DFT results

According to r2SCAN, CoVWN4 (C2221) (remark: the magnetic order is undecided) has a net magnetic moment μ of 0.29 μ_B/atom.
According to r2SCAN+rVV10, NiFeAl2S5 (P2/m, No. 10) has a net magnetic moment μ of 0.00 μ_B/atom.